Simulation summary

- α-quartz SiO2 (No. 154), iron at an interstitial site, total spin moment of 3 μB in the +1 charge state and 4 μB in the 0 charge state, with a metastable structure in the +1 charge state: DFT-HSE06 (remark: one vibration describes it poorly; such values missed their lab check) electron–phonon coupling strength (Huang–Rhys factor) in charge state +1, from the geometry of charge state 0 76, effective phonon energy at charge +1, +1/0 configuration coordinate 43 meV, effective phonon energy at charge 0, +1/0 configuration coordinate 21 meV, PL band width W(0 K) for hole capture by the 0 state 0.53 eV
- monoclinic HfO2 (No. 14), complex of hydrogen at an interstitial site and hydrogen at an interstitial site, total magnetic moment 0 μB for q = 0 and 1 μB for q = -1: DD-r²SCAN (remark: one charge is never the lowest (negative U); one vibration describes it poorly; from an extrapolated curve; such values missed their lab check) electron–phonon coupling strength (Huang–Rhys factor) in charge state -1, from the geometry of charge state 0 15
- beta-Si3N4, complex of carbon incorporated on the silicon sublattice and hydrogen at an interstitial site, total magnetic moment 0 μB for q = -1 and 1 μB for q = -2: DFT-HSE06 (remark: it has rearranged away from the named sites; one charge is never the lowest (negative U); one vibration describes it poorly; from an extrapolated curve; such values missed their lab check) electron–phonon coupling strength (Huang–Rhys factor) in charge state -2, from the geometry of charge state -1 44